First-principles data

L12 Co3Ta; r2SCAN meta-GGA (remark: metallic, and in good metals electrons carry most of the heat); ratio of bulk modulus to shear modulus 2.78; longitudinal elastic wave velocity (v_l) 5.45 km/s; transverse sound velocity 2.69 km/s; mean sound velocity v_m 3.02 km/s; Debye temperature θ_D 394 K; lower limit of lattice thermal conductivity 1.2 W/(m K)
GaZn2Ir4Ti [P4/mmm]; r2SCAN meta-GGA (remark: metallic, and in good metals electrons carry most of the heat); ratio of bulk modulus to shear modulus 2.21; longitudinal elastic wave velocity (v_l) 5.09 km/s; transverse sound velocity 2.70 km/s; mean sound velocity v_m 3.02 km/s; Debye temperature θ_D 375 K; lower limit of lattice thermal conductivity 1.0 W/(m K)
HNO3XeF2 [Pnma]; r²SCAN+rVV10; ratio of bulk modulus to shear modulus 2.18; longitudinal elastic wave velocity (v_l) 2.70 km/s; transverse sound velocity 1.44 km/s; mean sound velocity v_m 1.61 km/s; Debye temperature θ_D 199 K; lower limit of lattice thermal conductivity 0.54 W/(m K)
Cd8Pt4Ca3 [Fm-3m]; r2SCAN meta-GGA (remark: metallic, and in good metals electrons carry most of the heat); ratio of bulk modulus to shear modulus 3.24; longitudinal elastic wave velocity (v_l) 3.57 km/s; transverse sound velocity 1.67 km/s; mean sound velocity v_m 1.88 km/s; Debye temperature θ_D 204 K; lower limit of lattice thermal conductivity 0.51 W/(m K)